Simulation summary

According to optB88-vdW//rev-vdW-DF2, the dissociation of Co(CO)3(NO)* into Co(CO)2(NO)* and CO* on the Si-terminated CoSi2(111) slab precovered by N(CH3)2 at 2.7 per nm² (slab cell with a surface area of 1.12 nm²) (remark: the same calculation in rev-vdW-DF2 missed its lab check on clean surfaces' barriers; any barrier to entering the layer is left out; DFT didn't follow the whole path) has an energy of the transition state relative to the gas-phase reactant of -0.21 eV. At the r2SCAN+rVV10 level, the band of the Si-O stretch of OH bonded to Si (mixed with the bend of OH bonded to Si; motion of the slab's own bonds; the higher in wavenumber of 2 such; one mode per cell) at the reacting site before the step O-SiMe3* + SiH2Cl2 → O-SiH2Cl* + SiMe3Cl (earlier: SiMe3(NMe2) binds at O-H and loses NMe2 as HNMe2) on SiO2(101) (α-cristobalite, 4.9 single silanols/nm²) (1.6 nm² per periodic cell) (remark: such values missed their lab check in r2SCAN+rVV10) shows a harmonic wavenumber of 952 cm-1. At the GGA-PBEsol level, C1 Zr1 (space group #225) (under (110)[1-10] shear, all other stress components relaxed) (remark: past the first instability in r2SCAN) shows a true shear stress (at 14% shear strain) of 23.7 GPa, a true shear stress (at 17.5% shear strain) of 27.4 GPa, a true shear stress (at 21% shear strain) of 30.0 GPa, a true shear stress (at 24.5% shear strain) of 31.4 GPa, a true shear stress (at 28% shear strain) of 31.8 GPa and a true shear stress (at 31.5% shear strain) of 30.9 GPa. At the HSE level, the complex formed by a nitrogen-for-oxygen substitution and a missing aluminum atom (N_O–v_Al) in theta-Al2O3 (charge 0, spin 1, on the Al site with 4 O at a mean 1.77 Å and the O site with 3 Al at a mean 1.83 Å, about Cs symmetry, nucleus: O with 1 N at 1.27 Å and 2 Al at 1.94 to 1.95 Å, 1.27 Å from the atom with the most spin) shows a net p spin on the atom (in its PAW sphere) of 0.262 electrons. At the PBEsol on r2SCAN geometries level, interstitial Be in amorphous ZrB2 (initially placed in the largest voids and relaxed, averaged over sites) (remark: not checked against measurements; a learned potential made the glass) shows a solution energy (against bulk Be) of -0.47 eV. According to harmonic transition-state theory on RPBE//rev-vdW-DF2, the reaction Ir(C2H4)2(acac)* → Ir(C2H4)2* + acac* on Ir(211) precovered with 7.7 O per nm² (1.82 nm² cell, acac: acetylacetonate) (remark: the barrier may be too high, as the path starts above the reactants' lowest state; only an estimate, as no saddle converged; may be too fast, as any rise to the separated fragments isn't counted) has a log10 of the reaction probability per collision from the gas (300 °C, if the layer doesn't block it) of -31.8. At the BEEF-vdW on rev-vdW-DF2 geometries level, an ordered monolayer of the alcohol C18H38O (R-OH → RO* + H*, R = octadecyl, H* on a surface anion) on bare rutile GeO2(110) (molecular coverage 2.8 nm⁻², 1 per periodic cell) (remark: this kind of calculation missed its lab check; sensitive to the slab's thickness; such changes were mostly too negative) shows a change in work function on coating (the step in the vacuum level, with no band bending) of -1.42 eV. At the r2SCAN ΔSCF on r2SCAN+rVV10 geometries level, a surface Hf atom (bonded to 5 O, and to O of the adsorbate; 0.9 Å below the adsorbate-free surface's top heavy atom) beside intact adsorbed hexafluoroacetylacetone (enol) on bare monoclinic-phase HfO2 (001) substrate (coverage 0.95 × 10¹⁴ cm⁻²) (remark: its lab check passed, but had no case like this; the surface is metastable, as it has a lower form; its calibration, in a metal, may not carry over; at best metastable, as a reacted form is lower; a bond of the surface opens; less sure for a transition metal in a compound) shows a core-level Hf 4f7/2 binding energy (from the vacuum level of the adsorbate-free surface, calibrated to one measured line) of 22.25 eV. At the transition-state theory on r2SCAN+rVV10 with PBEsol's prefactor level, a lone Mg ad-atom on Zr(0001) (remark: this method missed its lab check on barriers; the slab's magnetism may be an artefact; only a scale, as the barrier is under 3 kT) shows a rate per path of hopping in the easiest direction (25 °C) of 6.9e+11 s⁻¹, a rate per path of hopping in the easiest direction (100 °C) of 9.1e+11 s⁻¹, a rate per path of hopping in the easiest direction (250 °C) of 1.2e+12 s⁻¹ and a rate per path of hopping in the easiest direction (400 °C) of 1.5e+12 s⁻¹. At the r2SCAN+rVV10 on rev-vdW-DF2 geometries level, an ordered monolayer of the thiol C11H22S (R-SH → RS* + H*, R = undec-10-enyl, H* on a surface anion) on pristine (-111) facet of monoclinic-phase ZrO2 (remark: not checked against measurements; a small difference, which magnifies errors; at one density or more, protons moved, so the layer isn't quite the equation's product) shows a reaction energy per added molecule (on going from 2.25 to 4.51 per nm², negative if favourable) of -1.6 eV. According to rev-vdW-DF2, the reaction Ni(CH2CHCH2)(Cp)* → Ni(cyclo[CCHCHCHCH])(CH2CHCH2)* + H* on Ni/Si-terminated NiSi(111) precovered with 3.5 CH3 per nm² (slab cell with a surface area of 1.16 nm²) (remark: this method missed its lab check on clean surfaces' barriers; the barrier may be far too high, as the path may not begin at the reactant's lowest pose; the layer rearranges into a higher form than its reference, and a lower one may exist; it binds differently on the clean surface) has an energy of the transition state less that on the clean surface, both relative to the gas of 0.88 eV. According to r2SCAN on r2SCAN+rVV10 geometries, a C atom (in CO; bonded to O, and to Al of the surface) of the adsorbed product of the step CCTBA → CO* + C11H10Co2O5* (CCTBA dissociates at its Co-C bond) on bare Al(111) (coverage 0.91 per nm²) (remark: the product may have lower forms) has a Bader charge of C (ground state) of 0.63 e, a Bader charge of C (with the core hole, counting its charge) of -0.04 e and an adsorbate's gain of Bader electrons with the core hole (which overstates the charge transfer) of 1.11. According to PBEsol + dilute-defect thermodynamics, Al6Re (space group Cmcm) (0.2 at.% excess Re) (remark: the same calculation in r2SCAN missed its lab check on diffusion in compounds; a lower path may exist) has an effective activation energy at 300 °C of diffusion by the Re interstitial, formation plus migration (along a) of 2.32 eV. At the r2SCAN on r2SCAN+rVV10 geometries level, the reaction Si-O + HCl → Si-Cl + H-O of one molecule with one Si-O bond in Si28B6P4O75 model of BPSG with three B and two P for every 14 Si (single 1.61 Å bond picked for low TS energy, attacked Si 4-fold coordinated by O, leaving O 2-fold coordinated by Si, bond angle at that O 140°) (remark: the same calculation in r2SCAN+rVV10 missed its lab check on reaction energies; the glass is a bond-switching model; the attacked bond doesn't fully break) shows a reaction energy (from the free gas and the empty glass, negative if favourable) of 0.85 eV. According to LAK on r2SCAN geometries, yttrium-doped cubic SrTiO3 (space group Pm-3m), 3.7% Sr-site substitution, 6.2×10²⁰ cm⁻³ (neutral dopants arranged periodically, fixed undoped r2SCAN cell, without spin-orbit interaction) (remark: the same calculation in HSE06 missed its lab check; forms that distort the whole host were lower) has a Fermi level above the valence band edge of 2.659 eV, an optical effective mass of the electrons of 0.761 m_e and a unscreened plasma energy of 1.06 eV. According to r2SCAN+rVV10, tetragonal (P42/nmc) HfO2 co-doped with 6.25 at.% Sr and 6.25 at.% W (cation basis) (no applied stress, one SQS realization with cell contents Hf28Sr2W2O64) (remark: the tetragonal cell is distorted, and is tetragonal only on average) has a mean Bader charge of Sr of 1.59 e, a mean Bader charge of Hf of 2.74 e, a mean Bader charge of W of 3.09 e and a mean Bader charge of O of -1.34 e.